Calculated properties

Li<sub>4</sub>BrCl<sub>3</sub> (space group Pm-3m, No. 221) / GGA-PBE / energy of mixing from LiCl and LiBr in the Fm-3m structure: 11.27 meV/atom